DFT results

r2SCAN0 run on B3Ca4LaO10 (Cm) finished: calculated minimum vertical gap between the valence and conduction bands = 7.14 eV